First-principles data

Calculations on MoO2(acetylacetonate)2 adsorbed on Mo(110) with an Al precoverage of 14.3 nm⁻² (1.75 nm² cell, acac: acetylacetonate) with rev-vdW-DF2 yield a d(Mo–C) in the adsorbate of 2.15 Å. Calculations on interstitial O near the interface of amorphous ZrO2 on amorphous Al2O3 (4.3 Å into the amorphous ZrO2 from interface 1, bonded to 1 O + 2 Zr at charge +2, bonded to 3 Zr at charge -2) with HSE06 (remark: one site in one model; includes a wider rearrangement of the stack; the defect moves or rebonds away from this site; its depth differs with its charge; this method missed its lab check) yield a +2/0 CTL referenced to the VBM of amorphous ZrO2 of 1.05 eV, an E_CBM(a-ZrO2) − ε(+2/0) of 4.02 eV, a +2/0 CTL referenced to the VBM of amorphous Al2O3 of 1.07 eV and an E_CBM(a-Al2O3) − ε(+2/0) of 4.36 eV. With RPBE, we obtain for Ge DB with Ge_2O backbonding near the SiO2/Ge(001) interface (0.6 Å into the Ge from interface 1, total charge 0, reaction: Ge• + HCl → Ge-Cl + H) (remark: one path at one site in one model; the released atom ends up bonded, not free; an end point may not be fully relaxed; may include a change elsewhere in the stack; not checked against measurements) an EFS relative to neutral DB + HCl(g) of 2.09 eV. With r²SCAN+rVV10, we obtain for the reaction N-H* + SnMe4 → N-SnMe3* + CH4 (first ligand exchange) on (0001) face of β-Si3N4 bearing 6.0 NH2 and 6.0 NH per 100 Å² (1.50 nm² surface cell) a TS bond length of the new H-C bond of 1.60 Å, a TS bond length of the new Sn-N bond of 2.21 Å, a saddle-point distance R(N···H) of the bond broken in the reaction of 1.18 Å, a saddle-point distance R(Sn···C) of the bond broken in the reaction of 2.69 Å and a saddle-point imaginary-mode frequency (lower bound) of 938 1/cm.